DFT results

compound & case & method & remark & Arrhenius activation energy of desorption of the gaseous product (250 °C) [eV] & log10 of the rate constant of desorption of the gaseous product in s⁻¹ (250 °C) \\
\hline
amorphous Al2O3 surface bearing 7.2 OH groups per nm² & reaction [C2H3O2]* + Mo(cht)(CO)3 → [C2H3O2]Mo(cht)(CO)2* + CO (Mo(cht)(CO)3 = tricarbonyl(cycloheptatriene)molybdenum) at a full inhibitor layer of acetic acid (bound by AcOH + OH* → C2H3O2* + H2O; 5.4 per nm²), less one molecule per cell,, 10 Pa gas pressure, 1.11 nm² cell & transition-state theory on optB88-vdW//r2SCAN+rVV10 & not checked against measurements; one patch of a glass that a learned potential made; the reference layer relaxed to a lower form; the slab has a lower form; with estimated vibrations & 0.28 & 11.7 \\
a-Si3N4 with 4.3 NH2/nm² and 4.3 NH/nm² & reaction Co(CO)3(NO) → Co(CO)2(NO)* + CO, 10 Pa gas pressure, 1.16 nm² cell & transition-state theory on rev-vdW-DF2//r2SCAN+rVV10 & not checked against measurements; its edge-sharing tetrahedra may be unusually reactive; one patch of a glass that a learned potential made; the slab has a lower form & 0.11 & 12.9 \\
amorphous HfO2 surface bearing 6.7 OH groups per nm² & reaction O-H* + HfI4 → O-HfI3* + HI at a full inhibitor layer of acetylacetone (enol) (bound by Hacac + OH* → C5H7O2* + H2O; 3.3 per nm²), 10 Pa gas pressure, 1.19 nm² cell & transition-state theory on optB88-vdW//r2SCAN+rVV10 & not checked against measurements; a surface atom is drawn up, over an unknown barrier; one patch of a glass that a learned potential made; with estimated vibrations & 0.44 & 11.3 \\
amorphous SiO2 surface bearing 4.1 OH groups per nm² & reaction O-H* + Hf(OtBu)4 → O-Hf(OtBu)3* + tBuOH (Hf(OtBu)4 = tetrakis(tert-butoxo)hafnium) at a full inhibitor layer of acetic acid (bound by AcOH + OH* → C2H3O2* + H2O; 3.4 per nm²), less one molecule per cell,, 10 Pa gas pressure, 1.45 nm² cell & transition-state theory on ωB97M-V//r2SCAN+rVV10 & not checked against measurements; one patch of a glass that a learned potential made; the separated products may be too high; the slab has a lower form; with estimated vibrations & 0.62 & 9.5 \\
amorphous TiO2 surface bearing 4.1 OH groups per nm² & reaction O-H* + HfCp2Me2 → O-Hf(C5H5)2Me* + CH4 (HfCp2Me2 = bis(cyclopentadienyl)dimethylhafnium), 10 Pa gas pressure, 1.46 nm² cell & transition-state theory on HSE06-D3(BJ)//r2SCAN+rVV10 & not checked against measurements; one patch of a glass that a learned potential made & 0.20 & 11.0 \\
amorphous Ta2O5 surface bearing 4.7 OH groups per nm² & reaction [C2H3O2]H* + HfCl4 → [C2H3O2]HfCl3* + HCl at a full inhibitor layer of acetic acid (bound by AcOH + OH* → C2H3O2* + H2O; 3.9 per nm²), 10 Pa gas pressure, 1.27 nm² cell & transition-state theory on rev-vdW-DF2//r2SCAN+rVV10 & not checked against measurements; one patch of a glass that a learned potential made; the slab has a lower form; with estimated vibrations & 0.28 & 12.4 \\